Computed values

Crystal & Symmetry & System & experiment & Functional & Remark & Heat of formation [eV/atom] \\
\hline
Ba2CdAs2 & Cmc21 & - & - & r2SCAN+rVV10 & doubtful: it includes the strain energy of another functional's geometry & -1.12 \\
ordered Ta0.5Nb1.5CN & Pmm2 & - & - & LDA & doubtful: it includes the strain energy of another functional's geometry & -0.92 \\
VAsBr & P3m1 & sheet, 1 layer & - & MS2 & doubtful: it includes the strain energy of another functional's geometry & -0.34 \\
KNa2AuO2 & Pnnm & - & - & MACE-MPA-0 (machine-learned potential) & - & -1.19 \\
CsNC & Amm2 & - & CsNC (Pm-3m): formation enthalpy -121 kJ/mol (298.15 K) & r²SCAN & - & -0.42 \\
BaSnO2 & P2_1/c & - & - & GGA-PBE & - & -2.07 \\
InAlPAs & R3m & - & - & r²SCAN & doubtful: it includes the strain energy of another functional's geometry & -0.48 \\
CaC2-I & - & - & formation enthalpy -62.7 kJ/mol, or -0.217 eV/atom (298 K) & r²SCAN & - & -0.21 \\
PbSi2 & P-6m2 & - & - & GGA-PBEsol & doubtful: it includes the strain energy of another functional's geometry & 0.37 \\
LiGaSSe & Pmn2_1 & - & - & PET-OMat-S (machine-learned potential) & - & -0.86 \\
CoAuSi2 & Pmn21 & - & - & PET-OMat-S (machine-learned potential) & - & -0.11 \\
YSc2N3 & Cmcm & - & - & PET-MAD-S 1.6 (machine-learned potential) & - & -2.00 \\
zincblende AlN & - & - & AlN (hexagonal, P63mc): formation enthalpy -318.6 kJ/mol & GGA-PBE & doubtful: it includes the strain energy of another functional's geometry & -1.39 \\
In2Ga2AlAs5 & Cm & - & - & PET-OMat-S (machine-learned potential) & - & -0.31 \\
CdPb & R-3m & - & - & MACE-MPA-0 (machine-learned potential) & - & 0.05 \\
Ta2Nb2AsP3 & Cm & - & - & PET-OMAD-S (machine-learned potential) & - & -0.97 \\
Na2Zn2O3 & P43212 & - & - & SevenNet-l3i5 (machine-learned potential) & - & -1.42 \\
BaSrLa2Cu2B2O10 & P4 & - & - & GGA-PBEsol & - & -2.58 \\
Hf3Zr3SiC2N3 & Cm & - & - & PET-OMAD-S (machine-learned potential) & - & -1.28 \\
Re2Mo2S3Se2Te3 & Cm & - & - & r2SCAN+D3(BJ)-ATM & doubtful: it includes the strain energy of another functional's geometry & -0.40 \\
tetragonal WSi2 & I4/mmm & - & formation enthalpy -92 kJ/mol (MoSi2-type, C11b, 298 K) & MACE-MPA-0 (machine-learned potential) & - & -0.37 \\
Al2NP & P3m1 & - & - & GGA-PBE & - & -0.67 \\
MoN & P6_3/mmc & - & MoN (phase not stated): formation enthalpy -70 kJ/mol & GGA-PBE & - & -0.42 \\
SnPtS2Se2 & C2/m & isolated sheet, 1 layer & - & LDA & doubtful: it includes the strain energy of another functional's geometry & -0.40 \\